Q: What does evGW0@r2SCAN give for ordered In0.5Ga0.25Al0.25As (space group Pmm2)?
A: The calculated minimum vertical band gap is 1.083 eV.

Q: What does evGW0@PBEsol give for BaSe (space group P63/mmc)?
A: The calculated minimum vertical band gap is 3.252 eV.
Experimentally, BaSe (NaCl type, Fm-3m) has a smallest direct gap of 3.66 eV (single crystal, 2 K, direct gap at X point).